{"formula": "Al7 Ba2 Mg1", "sg": "P4̄m2", "case": "at the lattice parameters of Ba₂ZnAl₇", "xc": "r2SCAN", "phonon-limited basal-plane resistivity at 300 K [μΩ cm]": 16.43, "ρ_c (phonon-limited, 300 K) [μΩ cm]": 106.7, "electron-phonon coupling constant λ": 0.228, "electron mean free path (EMFP) at 300 K [nm]": 14.59}
{"formula": "Al1 C1 Hf1 Zr1", "sg": "P3̄m1", "case": "at the lattice parameters of ZrNbAlC", "xc": "r2SCAN", "phonon-limited basal-plane resistivity at 300 K [μΩ cm]": 12.63, "ρ_c (phonon-limited, 300 K) [μΩ cm]": 51.30, "electron mean free path (EMFP) at 300 K [nm]": 10.36}
{"formula": "BaAu2P4", "sg": "I4/mmm", "xc": "r2SCAN", "phonon-limited basal-plane resistivity at 300 K [μΩ cm]": 199.4, "ρ_c (phonon-limited, 300 K) [μΩ cm]": 76.72, "electron-phonon coupling constant λ": 1.023, "electron mean free path (EMFP) at 300 K [nm]": 4.053}
{"formula": "C3 Mo1 Nb1 V2", "sg": "R3m", "xc": "r2SCAN", "phonon-limited basal-plane resistivity at 300 K [μΩ cm]": 49.58, "ρ_c (phonon-limited, 300 K) [μΩ cm]": 95.82, "electron-phonon coupling constant λ": 0.510, "electron mean free path (EMFP) at 300 K [nm]": 2.848}
{"formula": "Li5Ga4", "sg": "P-3m1", "xc": "PBEsol", "phonon-limited basal-plane resistivity at 300 K [μΩ cm]": 12.12, "ρ_c (phonon-limited, 300 K) [μΩ cm]": 11.64, "electron-phonon coupling constant λ": 0.265, "electron mean free path (EMFP) at 300 K [nm]": 17.66}
{"formula": "B1 Li2", "sg": "R3̄m", "xc": "PBEsol", "phonon-limited basal-plane resistivity at 300 K [μΩ cm]": 9.681, "ρ_c (phonon-limited, 300 K) [μΩ cm]": 39.26, "electron-phonon coupling constant λ": 0.337, "electron mean free path (EMFP) at 300 K [nm]": 11.63}
{"formula": "ordered Hf₁.₅Zr₀.₅CN", "sg": "P4mm", "case": "at the lattice parameters of Hf₃TiC₂N₂", "xc": "r2SCAN", "phonon-limited basal-plane resistivity at 300 K [μΩ cm]": 9.227, "ρ_c (phonon-limited, 300 K) [μΩ cm]": 23.10, "electron-phonon coupling constant λ": 0.363, "electron mean free path (EMFP) at 300 K [nm]": 13.16}
{"formula": "TiNiSi", "sg": "P4/nmm", "case": "on the lattice of ZrNiSi", "xc": "PBEsol", "phonon-limited basal-plane resistivity at 300 K [μΩ cm]": 40.48, "ρ_c (phonon-limited, 300 K) [μΩ cm]": 73.56, "electron-phonon coupling constant λ": 0.257, "electron mean free path (EMFP) at 300 K [nm]": 5.105}
{"formula": "Ta2CoAl3", "sg": "R-3m", "case": "at 5 GPa", "xc": "r2SCAN", "phonon-limited basal-plane resistivity at 300 K [μΩ cm]": 39.78, "ρ_c (phonon-limited, 300 K) [μΩ cm]": 30.23, "electron-phonon coupling constant λ": 0.369, "electron mean free path (EMFP) at 300 K [nm]": 4.106}
{"formula": "Cu1 In3 Pd4", "sg": "P4/mmm", "case": "at the lattice parameters of Pd₄CuAl₃", "xc": "PBEsol", "phonon-limited basal-plane resistivity at 300 K [μΩ cm]": 4.515, "ρ_c (phonon-limited, 300 K) [μΩ cm]": 5.553, "electron-phonon coupling constant λ": 0.214, "electron mean free path (EMFP) at 300 K [nm]": 24.40}
{"formula": "Al1 Ga2 Zr1", "sg": "P4/mmm", "xc": "r2SCAN", "phonon-limited basal-plane resistivity at 300 K [μΩ cm]": 13.78, "ρ_c (phonon-limited, 300 K) [μΩ cm]": 15.62, "electron-phonon coupling constant λ": 0.627, "electron mean free path (EMFP) at 300 K [nm]": 6.747}
{"formula": "Al5 Ir2 Rh3", "sg": "P4/mmm", "xc": "r2SCAN", "phonon-limited basal-plane resistivity at 300 K [μΩ cm]": 5.551, "ρ_c (phonon-limited, 300 K) [μΩ cm]": 5.522, "electron-phonon coupling constant λ": 0.156, "electron mean free path (EMFP) at 300 K [nm]": 59.51}
{"formula": "Cu1 Pt3", "sg": "I4/mmm", "xc": "PBEsol", "phonon-limited basal-plane resistivity at 300 K [μΩ cm]": 18.21, "ρ_c (phonon-limited, 300 K) [μΩ cm]": 27.48, "electron-phonon coupling constant λ": 0.458, "electron mean free path (EMFP) at 300 K [nm]": 5.487}
{"formula": "Cd5 Mg1", "sg": "P6̄2m", "xc": "r2SCAN", "phonon-limited basal-plane resistivity at 300 K [μΩ cm]": 13.91, "ρ_c (phonon-limited, 300 K) [μΩ cm]": 10.83, "electron-phonon coupling constant λ": 0.464, "electron mean free path (EMFP) at 300 K [nm]": 12.02}
{"formula": "Ag3 Mg1", "sg": "I4/mmm", "xc": "PBEsol", "phonon-limited basal-plane resistivity at 300 K [μΩ cm]": 2.896, "ρ_c (phonon-limited, 300 K) [μΩ cm]": 2.678, "electron-phonon coupling constant λ": 0.176, "electron mean free path (EMFP) at 300 K [nm]": 31.68}
{"formula": "Cu1 Hf3 Ru2", "sg": "P4/mmm", "xc": "PBEsol", "remark": "doubtful", "phonon-limited basal-plane resistivity at 300 K [μΩ cm]": 20.59, "electron-phonon coupling constant λ": 0.444}